First-principles data

AuPd3 [I4/mmm] | MACE-MPA-0 (machine-learned potential) | volume 16.2 Å³ per atom
Cd4 S1 Se1 Te2 [Pmm2, No. 25] | rVV10 | lowest optical phonon at the zone centre (negative if imaginary) 29.67 cm⁻¹